Simulation summary

Mn4N (Pm-3m)
functional: DFT-HSE06
remark: doubtful: it includes the strain energy of another functional's geometry
energy of formation: 0.66 eV/atom
experiment: formation enthalpy -128.53 kJ/mol, or -0.26643 eV/atom (298 K)